Q: What does PBEsol give for the (11$\bar{2}$0) rhombohedral NV$_2$Zn surface (#166) (5.7 Å thick film)?
A: The surface energy σ is 2.58 J m-2.

Q: What does PBEsol give for the (001) surface of ScZrGe (P4/nmm) (7.5 Å film)?
A: The surface energy σ is 1.07 J m-2.

Q: What does PBEsol give for the (110) surface of Ga2SiS (I-42d) (11.7 Å film)?
A: The surface energy σ is 0.73 J m-2.

Task: estimate the PBEsol result for the (100) tetragonal Ag$_2$Al surface (#129) (10.0 Å thick film).
Answer: surface energy σ 1.15 J m-2

Task: estimate the PBEsol result for the (010) orthorhombic SiY$_3$ surface (#62) (13.6 Å thick film).
Answer: surface energy σ 1.20 J m-2

Q: What does r2SCAN+D4 give for the (010) monoclinic AsGa$_3$InN$_3$ surface (#8) (3.5 Å thick film)?
A: The surface energy σ is 0.52 J m-2.

Q: What does HSE06 give for the (10-11) surface of Au3SnBi3 (R-3) (13.6 Å film) (remark: doubtful: it includes the strain energy of another functional's geometry)?
A: The surface energy σ is 0.24 J m-2.

Task: estimate the r²SCAN result for the (100) tetragonal Be$_2$CaN$_2$ surface (#140) (8.3 Å thick film).
Answer: surface energy σ 2.55 J m-2

Task: estimate the MS1 result for the (100) monoclinic Al$_3$Nb$_2$ surface (#12) (3.5 Å thick film) (remark: doubtful: it includes the strain energy of another functional's geometry).
Answer: surface energy σ 1.99 J m-2

Task: estimate the r²SCAN result for the (100) surface of MgLa2Y (C2/m) (7.8 Å film).
Answer: surface energy σ 0.83 J m-2

Task: estimate the r2SCAN+SOC result for the (001) surface of Ti3MoPt (Cmcm) (8.8 Å film) (remark: doubtful: it includes the strain energy of another functional's geometry).
Answer: surface energy σ 2.26 J m-2

Q: What does LDA give for the (11$\bar{2}$0) trigonal BaIO$_6$Rh surface (#149) (7.9 Å thick film) (remark: doubtful: it includes the strain energy of another functional's geometry)?
A: The surface energy σ is 0.92 J m-2.

Q: What does r²SCAN give for the (11$\bar{2}$0) hexagonal AuLaSn surface (#186) (9.5 Å thick film) (remark: doubtful: it includes the strain energy of another functional's geometry)?
A: The surface energy σ is 1.11 J m-2.

Q: What does HSE12s give for the (010) orthorhombic Pt$_5$W surface (#65) (5.9 Å thick film) (remark: doubtful: it includes the strain energy of another functional's geometry)?
A: The surface energy σ is 1.77 J m-2.

Q: What does EAM (force field) give for the (110) surface of Co3PdNi2 (P4/mmm) (3.5 Å film)?
A: The surface energy σ is 1.93 J m-2.

Q: What does MS-B86bl give for the (11$\bar{2}$0) rhombohedral As$_2$PtRb$_4$ surface (#166) (14.5 Å thick film) (remark: doubtful: it includes the strain energy of another functional's geometry)?
A: The surface energy σ is 0.22 J m-2.

Q: What does r²SCAN give for the (010) orthorhombic CoFe$_2$Ni$_3$ surface (#65) (15.7 Å thick film)?
A: The surface energy σ is 2.56 J m-2.

Q: What does SevenNet-0 (machine-learned potential) give for the (100) triclinic CuLi$_5$O$_4$ surface (#2) (13.2 Å thick film)?
A: The surface energy σ is 0.49 J m-2.

Task: estimate the PBEsol result for the (001) tetragonal AgS$_2$Y surface (#113) (4.1 Å thick film).
Answer: surface energy σ 0.39 J m-2

Q: What does r2SCAN+SOC give for the (100) tetragonal PdTe$_4$Y$_5$ surface (#87) (9.5 Å thick film)?
A: The surface energy σ is 0.87 J m-2.

Q: What does r²SCAN give for the (001) perovskite CaIrO$_3$ surface (7.9 Å thick film)?
A: The surface energy σ is 1.66 J m-2.

Task: estimate the r²SCAN result for the (110) tetragonal Bi$_2$SnZn surface (#122) (9.1 Å thick film).
Answer: surface energy σ 0.41 J m-2

Q: What does r²SCAN give for the (100) tetragonal Rb$_2$SnSrTe$_4$ surface (#121) (13.0 Å thick film)?
A: The surface energy σ is 0.21 J m-2.

Task: estimate the r²SCAN result for the (111) cubic Ge$_3$U surface (#221) (9.6 Å thick film).
Answer: surface energy σ 1.21 J m-2

Q: What does PET-OMat-S (machine-learned potential) give for the (10$\bar{1}$0) hexagonal FeHf$_2$V$_3$ surface (#194) (8.9 Å thick film)?
A: The surface energy σ is 2.27 J m-2.

Task: estimate the r2SCAN+SOC result for the (100) surface of Al5P2Sb3 (Imm2) (6.2 Å film) (remark: doubtful: it includes the strain energy of another functional's geometry).
Answer: surface energy σ 0.76 J m-2

Q: What does HSEsol give for the (10$\bar{1}$0) trigonal In$_2$Sn$_7$ surface (#162) (19.7 Å thick film) (remark: doubtful: it includes the strain energy of another functional's geometry)?
A: The surface energy σ is 0.49 J m-2.

Q: What does PBEsol give for the (11$\bar{2}$0) trigonal CsSb$_2$TlZn$_2$ surface (#164) (6.8 Å thick film)?
A: The surface energy σ is 0.39 J m-2.

Task: estimate the HISS result for the (100) tetragonal Au$_3$Pd$_4$Sc surface (#139) (8.2 Å thick film) (remark: doubtful: it includes the strain energy of another functional's geometry).
Answer: surface energy σ 1.34 J m-2

Q: What does r²SCAN give for the (10-10) surface of MgScGa (P63/mmc) (12.3 Å film)?
A: The surface energy σ is 1.67 J m-2.

Task: estimate the PBEsol result for the (100) surface of Ti5MoCu2 (I4/mmm) (6.7 Å film).
Answer: surface energy σ 2.11 J m-2

Task: estimate the PBEsol result for the (100) surface of BaLaS2F (P4/nmm) (6.3 Å film).
Answer: surface energy σ 0.79 J m-2